Formula	Space group	Case	Method	Remark	Result
mono-H-terminated Si(100)-(2×1) (one H bonded to each dimer atom)	-	etch step (*Si)2(*SiH)GeF + HF(g) + H2O(g) → (*Si)(*SiH)GeF2 + *SiH + H2O(g) (HF breaking the Ge-Si back bond, with H2O as the proton's relay; Ge in place of the reacting Si atom), surface area of 1.18 nm² per cell	HSE06-D3(BJ)//r²SCAN+rVV10	not checked against measurements	co-adsorption energy of both molecules before reaction (negative if bound) -0.95 eV; reaction energy (from the separated reactants to the separated products) 0.17 eV; reaction energy (from the separated reactants to the adsorbed products, before desorption) -0.25 eV; desorption energy of the gaseous product 0.42 eV
fluorinated β-Ga2O3(010), with 11.6 F per nm²	-	ligand transfer F* + AlCl3 → Cl* + AlFCl2, which hands Cl to a top Ga atom (originally bonded to 3 F and 2 O), 1.37 nm² cell	RPBE//r²SCAN+rVV10	r2SCAN+rVV10 missed its lab check on barriers; a higher saddle may lie on the way; the surface is metastable, as it has a lower form	activation barrier (from the adsorbed state) 1.03 eV; transition-state energy (relative to the separated reactants) -0.03 eV; reverse barrier (from the adsorbed products) 0.66 eV; overall barrier (largest rise from any state to a later one, desorption included) 1.03 eV
SiO2/4H-SiC(11-20) interface with one nearby C atom replaced by Si	-	4-fold Si-coordinated site in 4H-SiC, 2.0 Å away from interface 2	hybrid DFT (HSE06)	one site in one model; one charge is only metastable; this method missed its lab check	transition level above valence band of 4H-SiC (0/-1) 3.29 eV; transition level below conduction band of 4H-SiC (0/-1) -0.15 eV; transition level above valence band of amorphous SiO2 (0/-1) 5.40 eV; transition level below conduction band of amorphous SiO2 (0/-1) 2.07 eV
Ta2Si	I4/mcm	-	hybrid DFT (HSE06)	not checked against measurements	Fermi surface area summed over both spins 18.5 Å⁻²; mean Fermi velocity 5.43 ×10⁵ m/s; density of states at the Fermi level 0.382 states/(eV atom)
carborundum	P6_3mc	O on Si's site at the single Shockley stacking fault (4,2) on (0001), 6H polytype, Zhdanov notation read towards the Si face, charge state 0	PBEsol on r²SCAN geometries	not checked against measurements	segregation energy (on the site nearest the fault plane, negative if bound) 0.019 eV; segregation energy (on the lowest site near the fault, negative if bound) -0.004 eV
bare amorphous HfO2	-	etch step CF3I(g) → CF3 (on 1 Hf and 1 O) + I (on 1 Hf) (CF3I breaking its C-I bond), 1.19 nm² cell	transition-state theory on r²SCAN+rVV10	not checked against measurements; one patch of a glass that a learned potential made	log10 of the rate of crossing the barrier in s⁻¹ (from the gas at 1 Torr, per free site, 250 °C) -7.2; log10 of the rate of crossing the barrier in s⁻¹ (from the gas at 1 Torr, per free site, 600 °C) -3.6; log10 of the rate constant of crossing the barrier in s⁻¹ (from the adsorbed state, 25 °C) -17.0; log10 of the rate constant of crossing the barrier in s⁻¹ (from the adsorbed state, 250 °C) -4.4; log10 of the rate constant of crossing the barrier in s⁻¹ (from the adsorbed state, 600 °C) 2.4
alpha-Al2O3	R-3c	C on Al's site next to a vacancy of O, charge 0, spin 1/2, about C1 symmetry, nucleus: O with 3 Al at 1.76 to 1.84 Å, 2.75 Å from the atom with the most spin	r²SCAN on HSE06 geometries	this charge is never the stable one; in a test radical the isotropic part was over 25% off the all-electron value	isotropic ¹⁷O hyperfine coupling a -11.4 MHz; axial ¹⁷O hyperfine coupling b (A∥ = a + 2b) -3.51 MHz
electron-attachment-induced cleavage of vapor-phase ReOF4 into neutral ReOF3 and the atomic fluorine anion	-	-	B2GP-PLYP-D3(BJ)//ωB97X-D3(BJ)	not checked against measurements	thermochemical threshold energy at 0 K 1.40 eV